First-principles data

Compound	Case	Method	Remark	Result
interstitial H in amorphous In-Hf-Zn oxide (In:Hf:Zn = 3:1:2)	145-atom sample no. 4, Fermi level at the conduction band minimum, against ½H2	r²SCAN	a learned potential made the glass; the activation energy is too high, to judge by measurements on In-Ga-Zn oxides	lowest formation energy plus long-range migration barrier (charge +1) 0.33 eV
adsorbate-free GaAs(110)	reaction NH2N(CH3)2(g) → NH2* + N(CH3)2* (dissociative adsorption; NH2 goes to the As atom and N(CH3)2 to the Ga atom) at two bonded surface atoms (bare Ga and bare As), 1.35 nm² supercell	transition-state theory on HSE06-D3(BJ)//r²SCAN+rVV10	r2SCAN+rVV10 missed its lab check on barriers; a spin crossing wasn't calculated	log10 of the rate of crossing the barrier in s⁻¹ (from the gas at 1 Torr, per free site, 400 °C) -2.5; log10 of the rate of crossing the barrier in s⁻¹ (from the gas at 1 Torr, per free site, 550 °C) -1.8; log10 of the rate of crossing the barrier in s⁻¹ (from the gas at 1 Torr, per free site, 700 °C) -1.3; log10 of the rate constant of crossing the barrier in s⁻¹ (from the adsorbed state, 400 °C) -0.6; log10 of the rate constant of crossing the barrier in s⁻¹ (from the adsorbed state, 550 °C) 2.0; log10 of the rate constant of crossing the barrier in s⁻¹ (from the adsorbed state, 700 °C) 3.8
N-site-doped AlN (P63mc, [Bi]/([Bi]+[N]) = 2.78%, N_Bi = 1.3×10²¹ cm⁻³)	periodically doped with neutral impurities, r2SCAN cell parameters from before doping, excluding SOC	HSE06 on r²SCAN geometries	not checked against measurements	number of free carriers per dopant in the host's bands 0.00; calculated band gap of the undoped host 5.582 eV
Si(100)-(2×1), with one F on each dimer atom	one impact of a neutral 25 eV Ne atom, incident along the normal, on a line that passes 1.31 Å from Si 2.5 Å below the top and 0.63 Å from Si 3.9 Å below the top, slab at 0 K, depths below the host's highest atom, negative above it	r²SCAN molecular dynamics	one trajectory, not a mean	distance from the projectile to its nearest atom (at 26.3 fs) 2.37 Å; distance from the projectile to its nearest atom (at 30.7 fs) 1.87 Å; distance from the projectile to its nearest atom (at 45.9 fs) 1.30 Å; distance from the projectile to its nearest atom (at 69.8 fs) 2.07 Å; distance from the projectile to its nearest atom (at 214.7 fs) 2.03 Å; distance from the projectile to its nearest atom (at 343.7 fs) 2.42 Å